At the r2SCAN+rVV10 level, the reaction AlEt3 → C6H14Al* + H* (by C-H scission; AlEt3 = triethylaluminium) at a full inhibitor layer of aniline (bound by aniline → C6H6N* + ½ H2; 2.7 per nm²) on clean W(110) (1.48 nm² cell) (remark: not checked against measurements; an unconfirmed saddle; the inhibitors move aside, over an unknown barrier) shows an ETS relative to the separated reactants of 0.22 eV, an ETS − EIS, with the adsorbed state as initial state (IS) of 1.64 eV and an increase in TS energy caused by the inhibitor, relative to the uninhibited surface, each at its best site of 2.60 eV.